{"compound": "gaseous SbBr2", "system": "name: antimony dibromide", "method": "ωB97M-V//ωB97X-D3(BJ)", "remark": "not checked against measurements; a ground state's spin is unsure", "adiabatic electron affinity EA_ad [eV]": 1.96, "anion vertical electron detachment energy (VEDE) [eV]": 3.60}
{"compound": "gaseous Hacnac", "system": "name: 4-methylamino-3-penten-2-one", "method": "ωB97M-V//ωB97X-D3(BJ)", "remark": "more diffuse functions might bind the anion more; the ion is at best metastable; a dipole-bound anion wouldn't show in this basis", "adiabatic electron affinity EA_ad [eV]": -0.43}
{"compound": "gaseous GeCl(SMe2)", "system": "name: chloro(dimethyl sulfide)germanium", "method": "ωB97M-V//ωB97X-D3(BJ)", "remark": "not checked against measurements", "AEA (anion consists of loosely bound fragments) [eV]": 0.74}
{"compound": "gaseous SiO", "system": "name: silicon monoxide", "method": "CCSD(T)//ωB97X-D3(BJ)", "remark": "not checked against measurements; more diffuse functions might bind the anion more", "adiabatic electron affinity EA_ad [eV]": 0.08, "anion vertical electron detachment energy (VEDE) [eV]": 0.10}
{"compound": "gaseous GaI", "system": "name: gallium monoiodide", "method": "r2SCAN-D4//ωB97X-D3(BJ)", "remark": "not checked against measurements", "adiabatic electron affinity EA_ad [eV]": 0.61}
{"compound": "gaseous FeOF2", "system": "name: difluorooxoiron", "method": "PBE0-D3(BJ)//ωB97X-D3(BJ)", "remark": "not checked against measurements; the double hybrid and the other functionals disagree", "adiabatic electron affinity EA_ad [eV]": 3.61}
{"compound": "gaseous ZrCpMe2", "system": "name: (cyclopentadienyl)dimethylzirconium", "method": "ωB97M-V//ωB97X-D3(BJ)", "remark": "not checked against measurements; a ground state's spin is unsure", "adiabatic electron affinity EA_ad [eV]": 0.30, "anion vertical electron detachment energy (VEDE) [eV]": 0.37}
{"compound": "gaseous Ni(C2Me2)(CO)3", "system": "name: (2-butyne)tricarbonylnickel", "method": "ωB97M-V//ωB97X-D3(BJ)", "remark": "not checked against measurements", "AEA (anion consists of loosely bound fragments) [eV]": 0.47, "vertical detachment energy (VDE) of the anion as a loosely bound fragment complex [eV]": 1.08}
{"compound": "gaseous NiI", "system": "name: nickel monoiodide", "method": "PBE0-D3(BJ)//ωB97X-D3(BJ)", "remark": "not checked against measurements; the double hybrid and the other functionals disagree; a ground state's spin is unsure", "adiabatic electron affinity EA_ad [eV]": 1.44}
{"compound": "gaseous MoCp2(OMe)2", "system": "name: bis(cyclopentadienyl)dimethoxomolybdenum", "method": "ωB97M-V//ωB97X-D3(BJ)", "remark": "not checked against measurements; a ground state's spin is unsure", "electron affinity (adiabatic, anion rearranged) [eV]": 0.82, "vertical detachment energy of the isomerized anion [eV]": 2.09}
{"compound": "gaseous NiO", "system": "name: nickel monoxide", "method": "r2SCAN-D4//ωB97X-D3(BJ)", "remark": "not checked against measurements; a ground state's spin is unsure", "adiabatic electron affinity EA_ad [eV]": 1.48, "anion vertical electron detachment energy (VEDE) [eV]": 1.53}
{"compound": "gaseous BCl3(NH3)", "system": "name: amminetrichloroboron", "method": "r2SCAN-D4//ωB97X-D3(BJ)", "remark": "not checked against measurements; the ion is at best metastable; a dipole-bound anion wouldn't show in this basis", "AEA (anion consists of loosely bound fragments) [eV]": -0.03}